compound  method  remark  minimum Ir-Ir bond length between adsorbate and surface [angstrom]  d(C_ads–Ir_surf), shortest [angstrom]  length of the Ir–C bond in the adsorbed state [angstrom]  max. C-C bond length (adsorbate) [angstrom]
adsorbed Ir(cyclo-C(CH2)CHCHCHCH) on the (100) facet of iridium  rev-vdW-DF2  an adsorbate's ring lies on the surface, and has nearly left its metal  2.51  2.15  2.07  1.51